Simulation summary

Ru2NiAl3 intermetallic [P4/mmm] (uniaxial [001] strain of -1.6%) was studied in LAK, where its calculated band gap equals 0.0 eV.

Within PET-MAD-S 1.6 (machine-learned potential), barium lithium bismuth telluride (BaLiBiTe3) [P21/m] is found to have a lowest zone-center optical phonon frequency (negative if imaginary) of 29.73 cm⁻¹.

Within rSCAN, cadmium lead selenide (CdPb4Se5) [I4/mmm] (+2% (110) biaxial strain) is found to have a calculated lowest direct band-gap energy E_dir of 0.970 eV.

Within r2SCAN, PbGe4SiN8 [I-4] is found to have a ρ_calc of 6.353 g/cm³, an average nearest-neighbour interatomic distance of 1.821 Å, a unit-cell edge length a of 6.907 Å, a lattice parameter c of 6.990 Å and an average distance from the Pb site to its 4 nearest neighbors of 2.063 Å.

Li12As2BiP [Imm2] (uniaxial [010] strain of -3.6%) was studied in r2SCAN, where its strain-induced change in total energy equals 7.565 meV per atom and its uniaxial tensile stress (negative in compression) equals -3.742 GPa.

barium zinc selenide (Ba3ZnSe4) [R-3c] (uniaxial [0001] strain of +1.6%) was studied in MS-B86bl, where its absorption edge at α = 10 μm⁻¹ equals 3.345 eV, its reflectivity at 589 nm equals 18.73 %, its optical constant n at 589 nm equals 2.526, its optical extinction coefficient at a wavelength of 589 nm equals 0.000, its optical constant n at 193 nm equals 1.873 and its optical extinction coefficient at a wavelength of 193 nm equals 2.015.

Within r2SCAN, Ti3Sn intermetallic [Pm-3m] (+1.2% (110) biaxial strain) is found to have a ρ_calc of 5.973 g/cm³, an average nearest-neighbour interatomic distance of 2.917 Å, a minimum first-shell coordination distance d_min of Sn of 2.917 Å, a longest Sn bond length in the first coordination shell of 2.973 Å and a lattice strain perpendicular to the (110) planes of -0.691 %. When unstrained Ti3Sn (P63/mmc) is measured, the density is 6 g/cm³.

Within PBEsol, cobalt titanium sulfide (CoTi2S4) [C2/m] (under 2 GPa pressure) is found to have a mean atomic volume of 15 Å³ per atom.

Within PET-OMat-S+D3(BJ) (machine-learned potential), trippkeite (CuAs2O4) (+0.75% (110) biaxial strain) is found to have a strain-induced change in total energy of 0.513 meV per atom and an avg. in-plane stress (+ = tension) of 0.711 GPa.

La2Pt3Hg3 intermetallic [Amm2] (-0.8% (001) biaxial strain) was studied in LDA, where its electronic density of states near the Fermi level (within about 0.2 eV) equals 0.506 states/eV per atom.

Within SevenNet-l3i5 (machine-learned potential), KIn3P2Te2 [P-4m2] (remark: doubtful: the cell is unstable against strain in DFT) is found to have a compression modulus of 31 GPa.

potassium iron selenide (KFeSe2) [C2/c] (-0.75% (001) biaxial strain) was studied in PBEsol (remark: doubtful: the gap is so narrow that the bands may be inverted), where its electron effective mass m* equals 2.04 m_0.